DFT results

Within HSE06 on r2SCAN geometries, a Ga atom (neighbours O at 1.84, 1.84, 1.86 and 1.90 Å; nearest metal Zn at 3.08 Å; 3.13 Å from the defect) at an O vacancy (charge +2; the missing O was bonded to 1 Ga and 2 Zn; nearest metals Ga at 2.0 Å, Zn at 2.1 Å, Zn at 2.7 Å, Ga at 3.1 Å and Ga at 3.1 Å) in a-InGaZnO4 (cooling rate 3 K/ps) (remark: such values missed their lab check; a learned potential made the glass; the structure isn't a minimum in HSE06; includes a lasting rearrangement of the glass; the sign means little, as η is near 1) is found to have a quadrupole coupling C_Q of ⁷¹Ga of -11.1 MHz and a field-gradient asymmetry η of 0.94.